DFT results

Mg5Y3 in Cmmm, neutral Mg interstitial, 32-atom cell / AM05 / DOS near EF (about ±0.4 eV) 0.810 states/eV per atom
intermetallic Co₃Ga₂ in P4/mmm / r²SCAN (remark: doubtful) / ΔEf -0.15 eV atom⁻¹